DFT results

r²SCAN run on MoVSi [Ima2], lattice parameters set to TiMoSi values finished: room-temperature resistivity = 84 μΩ·cm
r²SCAN run on CsRb2SbF6 [R3] finished: calculated band gap = 4.9 eV
r²SCAN run on Li₂Be₂PBi [P4mm] finished: ρ = 4.684 g/cm3, average distance from each atom to its closest neighbor = 2.461 Å, length of lattice vector a = 3.870 Å, c-axis length = 6.436 Å, ⟨dNN⟩ (Bi site, 4-fold coordination) = 2.549 Å
SCAN run on cubic BN, uniaxial [111] strain of +3.6% finished: E(ε) − E(0) = 21.77 meV atom⁻¹, uniaxial normal stress (compression negative) = 31.94 GPa